monoclinic ordered In0.2Al0.8N (P21) / r²SCAN+rVV10 / bulk modulus K 197 GPa